RPBE at r2SCAN's lattice run on polar orthorhombic hafnium oxide (space group No. 29), Al–Si complex (Al_Hf–Si_Hf), charge -3, C1 symmetry finished: ⟨d(Si–O)⟩ over 3 O neighbors of the defect Si = 1.737 angstrom, length of the shortest Al–O bond at the defect center = 1.825 angstrom